DFT results

Within GGA-PBEsol, cubic Ga1 Ir1 Mg1 Ru1 (F-43m) (on the lattice of MgRuIrSn) is found to have a phonon-limited resistivity at 300 K of 23.0 μΩ cm.

In2Al5As7 (I-4m2) was studied in r²SCAN (remark: without LO-TO splitting), where its highest zone-center phonon equals 382 cm⁻¹.

trigonal C5 Ge1 Si5 Sn1 (P3m1) (+0.8% biaxial strain in the (0001) plane) was studied in TM, where its density of states within about 0.4 eV of the Fermi level equals 0.121 states/eV per atom, its energy relative to the unstrained cell equals 1.852 meV/atom and its mean in-plane stress, positive in tension equals 2.896 GPa.

tetragonal Nb2 Rh1 V1 (P4/mmm) (+4.5% biaxial strain in the (001) plane) was studied in r²SCAN, where its lattice constant a equals 3.298 Å, its lattice constant c equals 6.061 Å, its density equals 8.557 g/cm³, its mean distance to the nearest neighbour equals 2.773 Å, its shortest distance from V to its first shell of neighbours equals 2.765 Å and its longest distance from V to its first shell of neighbours equals 2.765 Å.

Within PET-MAD-S 1.6 (machine-learned potential), rhombohedral Cs1 Ir1 S2 (R3m) is found to have a volume of 22.6 Å³ per atom.

Within PET-OMat-S (machine-learned potential), orthorhombic Hg1 S4 Se1 Zn4 (Imm2) (remark: without LO-TO splitting) is found to have a highest zone-center phonon of 304 cm⁻¹.

Within PBEsol+DMFT, hexagonal S2 Se2 V1 W1 (P-6m2) is found to have a largest lasting moment of a d shell in the paramagnet of 0.536 μB, a largest instantaneous moment of a d shell of 1.859 μB and a mass enhancement of the quasiparticles of 1.522.

monoclinic S2 Se4 Te1 Zn7 (Cm) was studied in LDA, where its calculated smallest direct gap equals 0.791 eV.